First-principles data

## YBiTe3 (R3m)
HSE06@PBE results
calculated band gap: 1.23 eV